Simulation summary

1. Cu2InBSe4 (space group No. 82), Se_{In}: HSE charge-state transition level (0/+) referenced to the VBM 0.17 eV, charge-state transition level (0/+) under the CBM 1.54 eV, charge-state transition level (-/0) referenced to the VBM 1.01 eV, charge-state transition level (-/0) under the CBM 0.70 eV, charge-state transition level (2-/-) referenced to the VBM 1.12 eV, charge-state transition level (2-/-) under the CBM 0.59 eV